DFT results

Calculations on an O atom (bonded to 1 In and 2 Ga; 3.54 Å from the defect) at interstitial H (charge -1; as a hydroxyl; nearest metals Ga at 2.4 Å, Zn at 2.8 Å, In at 2.9 Å, Ga at 3.0 Å and Ga at 3.2 Å) in a-InGaZnO4 (low density, 5.24 g/cc) with HSE06 on r2SCAN geometries (remark: such values missed their lab check; a learned potential made the glass; it may ionize in a larger cell; metals trap two of the electrons, and in HSE06 such forms are almost never as stable as charge +1; includes a lasting rearrangement of the glass) yield a ¹⁷O NMR quadrupolar coupling parameter C_Q of 5.64 MHz.